Computed values

According to transition-state theory on optB88-vdW//r2SCAN+rVV10 (no better than guessing on published processes), the initial uptake of HfCl4 after the inhibitor butanethiol (100 Pa; a full layer wherever it stays) on bare C54-TiSi2(001) surface relative to amorphous SiO2 (OH density 4.1 nm⁻²) (precursor gas at 10 Pa) (remark: r2SCAN+rVV10 missed its lab check on sticking probabilities; first steps on ideal surfaces, not a film's selectivity; one patch of a glass that a learned potential made; the limits are for a further step that takes 1 s or no time; the slab has a lower form; this approach missed its lab check on selectivity; uptake on TiSi2(001) is rough) has a lower limit of log10(uptake rate on TiSi2(001) / uptake rate on SiO2) at 150 °C of -34.1, a lower limit of log10(uptake rate on TiSi2(001) / uptake rate on SiO2) at 250 °C of -31.0, a lower limit of log10(uptake rate on TiSi2(001) / uptake rate on SiO2) at 350 °C of -28.8, an upper bound on log10(r_TiSi2(001)/r_SiO2) at 150 °C of -30.3, an upper bound on log10(r_TiSi2(001)/r_SiO2) at 250 °C of -25.4 and an upper bound on log10(r_TiSi2(001)/r_SiO2) at 350 °C of -22.0.